Calculations on the Ca_Hf–Li_i pair in monoclinic hafnium(IV) oxide [P21/c, no. 14] (charge 0, spin 1/2, about C1 symmetry, nucleus: Hf with 7 O at 2.05 to 2.24 Å, 2.12 Å from the atom with the most spin) with HSE06 (remark: this charge is never the stable one; the isotropic part lacks core polarization) yield a principal ¹⁷⁷Hf hyperfine value (smallest in size) of -14.4 MHz, a principal ¹⁷⁷Hf hyperfine value (middle in size) of -14.9 MHz and a principal ¹⁷⁷Hf hyperfine value (largest in size) of -16.4 MHz.